First-principles data

Task: estimate the rev-vdW-DF2 result for ordered VZrS₂.₅Se₁.₅ in Pm.
Answer: D_calc 4.573 g/cm³, mean distance to the closest neighbouring atom 2.456 Å, a 6.061 Å, b 3.484 Å, cell length c 11.72 Å and lattice angle β of the conventional cell 90.43 degrees

Task: estimate the DFT-PBEsol result for ReSnF₆ in R-3.
Answer: D_calc 5.154 g/cm³, mean distance to the closest neighbouring atom 2.012 Å, a 5.507 Å, cell length c 15.42 Å and mean distance between the tin site and the 6 closest atoms 2.383 Å

Task: estimate the DFT-r2SCAN result for ordered In₁.₅Al₀.₅NSb in Amm2.
Answer: D_calc 5.925 g/cm³, mean distance to the closest neighbouring atom 2.304 Å, a 9.119 Å, b 7.773 Å, cell length c 10.17 Å and mean distance between the nitrogen site and the 4 closest atoms 2.260 Å

Task: estimate the DFT-PBEsol result for Ag₂Cu₃Pt₄ in Imm2.
Answer: D_calc 15.36 g/cm³, mean distance to the closest neighbouring atom 2.627 Å, a 3.902 Å, b 8.152 Å, cell length c 8.066 Å and mean distance between the platinum site and the 12 closest atoms 2.727 Å

Task: estimate the DFT-PBEsol result for In₂Bi₂AgAu₃ in Pmm2.
Answer: D_calc 12.74 g/cm³ and mean distance to the closest neighbouring atom 2.949 Å

Q: What does rev-vdW-DF2 give for CaSbS₂F in P4/nmm?
A: The D_calc is 4.003 g/cm³, the mean distance to the closest neighbouring atom is 2.465 Å, the a is 3.877 Å, the cell length c is 13.52 Å and the mean first-shell distance at the S site is 2.689 Å.

Q: What does DFT-r2SCAN give for Sc3SiCP2N in Pm?
A: The D_calc is 3.316 g/cm³, the mean distance to the closest neighbouring atom is 2.096 Å, the a is 6.064 Å, the b is 3.365 Å, the cell length c is 6.252 Å and the lattice angle β of the conventional cell is 99.95 degrees.

Task: estimate the DFT-HSE06 result for GaCdAgTe₃ in Cm (Cm configuration, 57% heteroatomic pairs).
Answer: D_calc 5.746 g/cm³, mean distance to the closest neighbouring atom 2.679 Å, a 7.859 Å, b 13.48 Å, cell length c 7.860 Å and lattice angle β of the conventional cell 110.9 degrees

Q: What does DFT-PBEsol give for ordered Pt₃In₀.₅Al₀.₂₅Ga₀.₂₅ in I4/mmm?
A: The D_calc is 18.12 g/cm³, the mean distance to the closest neighbouring atom is 2.738 Å, the a is 5.571 Å, the cell length c is 15.75 Å and the mean distance between the platinum site and the 12 closest atoms is 2.785 Å.

Q: What does r2SCAN+D3(BJ) give for Pb₃VHfS₁₀ in P3m1?
A: The D_calc is 5.724 g/cm³, the mean distance to the closest neighbouring atom is 2.589 Å, the a is 3.693 Å, the cell length c is 28.78 Å and the mean distance between the lead site and the 6 closest atoms is 2.649 Å.

Task: estimate the DFT-HSE06 result for CaKSbBr₂Cl₄ in C2.
Answer: D_calc 2.688 g/cm³, mean distance to the closest neighbouring atom 2.767 Å, a 7.203 Å, b 12.34 Å, cell length c 6.993 Å and lattice angle β of the conventional cell 92.86 degrees

Task: estimate the DFT-r2SCAN result for YGe2 in Cmcm.
Answer: D_calc 6.044 g/cm³, mean distance to the closest neighbouring atom 2.746 Å, a 3.988 Å, b 16.64 Å, cell length c 3.879 Å and mean first-shell distance at the Ge site 2.851 Å

Task: estimate the DFT-r2SCAN result for GaMg₂CuTe₄ in I-42m.
Answer: D_calc 4.716 g/cm³, mean distance to the closest neighbouring atom 2.662 Å, a 6.225 Å, cell length c 12.58 Å and mean distance between the magnesium site and the 4 closest atoms 2.777 Å

Q: What does DFT-r2SCAN give for palladium monosilicide (PdSi) in Pm-3m (under an applied pressure of 3 GPa)?
A: The D_calc is 8.085 g/cm³, the mean distance to the closest neighbouring atom is 2.618 Å and the closest interatomic contact involving palladium is 2.618 Å.
As measured, PdSi (MnP type, Pnma) at ambient pressure has a density of 7.62 g/cm³ (X-ray density).

Task: estimate the DFT-r2SCAN result for CrCs₂F₂I₄ in I4/mmm.
Answer: D_calc 4.179 g/cm³, mean distance to the closest neighbouring atom 2.720 Å, a 7.687 Å, cell length c 11.61 Å and mean distance between the chromium site and the 2 closest atoms 1.863 Å

Q: What does DFT-r2SCAN give for MgHg3Se2Te2 in Cmmm?
A: The D_calc is 8.342 g/cm³, the mean distance to the closest neighbouring atom is 2.845 Å, the a is 8.380 Å, the b is 11.73 Å, the cell length c is 4.208 Å and the mean distance between the mercury site and the 6 closest atoms is 2.985 Å.